We ran rev-vdW-DF2 on the splitting of surface-bound HI into hydrogen and iodine adatoms on the (110) face of molybdenum precovered with 10.7 fluorine atoms per square nanometer (1.12 nm² cell) (remark: the layer has a lower arrangement that the search missed; the layer rearranges into a higher form than its reference, and a lower one may exist; the saddle is mainly another motion than the bond's breaking) and found that its length of the breaking I-H bond in the transition state is 1.68 Å, its absolute value of the transition-state imaginary frequency, frozen slab is 449 cm-1, its net atomic Bader charges summed over the adsorbate in the transition state is 0.13 e and its zero-point energy contribution to the forward activation barrier is -0.04 eV.